DFT results

1. As$_2$O$_3$ (#43): r2SCAN+rVV10 ρ 4.13 g/cc, cohesive energy 4.21 eV per atom [observed: As2O3 (arsenolite, Fd-3m): density 3.87 g/cm³ (298 K, X-ray density); As2O3 (phase not stated): cohesive energy 4.16 eV per atom (heats of formation)]
2. BaAg$_2$TiS$_4$ (#121): DFT (r2SCAN) ρ 4.56 g/cc, E$_{compound}$ − E$_{competing}$ phases 10 meV per atom, cohesive energy 4.29 eV per atom
3. Cs2K2V3F10 (C2/m): r2SCAN+U ρ 3.89 g/cc, E$_{compound}$ − E$_{competing}$ phases 42 meV per atom
4. Li$_4$(HF$_2$)F$_3$ (#187): DFT (PBE) ρ 2.42 g/cc, E$_{compound}$ − E$_{competing}$ phases 19 meV per atom, cohesive energy 4.13 eV per atom
5. La$_3$Mn$_2$Fe$_3$O$_{12}$ (#146): PBE+U ρ 6.16 g/cc
6. RbAgAl$_2$S$_4$ (#82): r2SCAN+rVV10 ρ 3.38 g/cc, E$_{compound}$ − E$_{competing}$ phases 115 meV per atom, cohesive energy 4.08 eV per atom
7. Hf$_2$W$_3$Fe (#194): DFT (r2SCAN) ρ 15.45 g/cc, cohesive energy 6.97 eV per atom, DOS at E$_F$ 0.557 per eV per atom
8. TiGe$_2$O$_6$ (#5): DFT (PBE) ρ 3.31 g/cc, E$_{compound}$ − E$_{competing}$ phases 14 meV per atom, cohesive energy 5.56 eV per atom